Computed values

compound, space group, system, functional, remark, result
wurtzite-stannite SnZnCu2S4, -, "gallium on the zinc site (GaZn), substituted fraction x = 1/4", HSE06, doubtful, calculated widest gap near the Fermi level 0.800 eV
TaLaBa2O6, R-3, "calcium on the barium site (CaBa), substituted fraction x = 1/8", DSH, -, calculated widest gap near the Fermi level 6.290 eV; calculated gap between filled and empty levels 6.290 eV